| crystal | space group | case | functional | remark | result | observed |
|---|---|---|---|---|---|---|
| CsRbTe | P4/nmm | - | PET-MAD-S 1.6 (machine-learned potential) | - | heat of formation -1.25 eV/atom | - |
| cubic perovskite KTO | - | +5.4% [001]/[110] shear strain | BLYP | - | calculated bandgap 1.86 eV | unstrained KTaO3 (perovskite, Pm-3m): band gap = 3.6 eV |
| Cs2GeCl5Br | I4mm | +0.8% strain applied along the [110] axis | HSE06 hybrid DFT | - | lowest zone-center optical phonon frequency (negative if imaginary) 39.28 cm^-1 | - |
| 3C-silicon carbide | F-43m | biaxially strained by +3% in the (111) plane | GAM | - | calculated E_g (direct) 4.885 eV | unstrained SiC (cubic, F-43m): smallest direct gap = 6.0 eV (300 K) |
| Ag3AuAl4 | I4mm | - | PET-OMAD-S (machine-learned potential) | - | heat of formation -0.17 eV/atom | - |
| CsGeSbI6 | P312 | at 2 GPa | DFT (PBEsol) | without LO-TO splitting | highest phonon wavenumber at q = 0 (without LO–TO splitting) 174 cm^-1 | - |
| MgBe5S2Te4 | P3m1 | +1.5% strain applied along the [0001] axis | HSE06 hybrid DFT | - | a 3.877 Å; cell length c 19.66 Å; volumetric mass density 4.177 g/cc; mean nearest-neighbor separation 2.318 Å; d_min(Te–first shell) 2.401 Å; largest Te–ligand distance in the first coordination shell 2.655 Å | - |
| BeMg3S4 | Cm | - | r2SCAN meta-GGA | - | heat of formation -1.50 eV/atom | - |
| Ba2VO4 | I4/mmm | +3% biaxial strain in the (100) plane | HSE03 | without LO-TO splitting | highest phonon wavenumber at q = 0 (without LO–TO splitting) 571 cm^-1 | - |
| ZnPt2In | Pmm2 | - | HSE12 | - | atomic volume 16.0 Å³ per atom | - |
| germanium monoselenide (GeSe) | P3m1 | - | r2SCANh | - | calculated bandgap 0.67 eV | GeSe (orthorhombic, Pnma): band gap = 1.16 eV |
| Al4PAs2Sb | P-4m2 | - | DFT (PBEsol) | doubtful | hole effective mass (harmonic mean over directions) 0.251 m_e | - |
| ordered Sn0.4Si0.4Ge0.2 | R3m | - | r2SCAN+SOC | - | atomic volume 26.3 Å³ per atom | - |
| Mg2Al | P63/mmc | - | r2SCAN meta-GGA | - | calculated bandgap 0.00 eV | - |
| Ge13C | I-4m2 | - | r2SCAN meta-GGA | - | a 3.905 Å; cell length c 38.76 Å; volumetric mass density 5.372 g/cc; mean nearest-neighbor separation 2.380 Å; d_min(C–first shell) 2.208 Å; largest C–ligand distance in the first coordination shell 2.208 Å | - |
| Ba4PoTe3 | Pm-3m | biaxially strained by +1.6% in the (001) plane | PET-MAD-S 1.6 (machine-learned potential) | - | atomic volume 45.4 Å³ per atom | - |
| TiRu2RhAl2 | Cmmm | - | r2SCAN meta-GGA | - | heat of formation -0.93 eV/atom | - |
| WC-type molybdenum phosphide | - | - | DFT (PBEsol) | - | heat of formation -0.76 eV/atom | - |
| HfZrGa | P63/mmc | - | BEEF-vdW | - | heat of formation -0.36 eV/atom | - |
| AlGaTe3 | Cc | -2% biaxial strain in the (100) plane | HSE06 hybrid DFT | without LO-TO splitting | highest phonon wavenumber at q = 0 (without LO–TO splitting) 348 cm^-1 | - |
| RhPt2Sn | P4/mmm | - | HSE06 hybrid DFT | - | lowest zone-center optical phonon frequency (negative if imaginary) 107.3 cm^-1 | - |
| Mg2Be3STe4 | R3m | - | DFT (PBEsol) | - | lowest zone-center optical phonon frequency (negative if imaginary) 24.34 cm^-1 | - |
| Ru2CuAl | P4/mmm | - | AM05 | - | lowest zone-center optical phonon frequency (negative if imaginary) 46.31 cm^-1 | - |
| L12 Pd3Sn | - | - | DFT-LDA | - | lowest zone-center optical phonon frequency (negative if imaginary) 114.3 cm^-1 | - |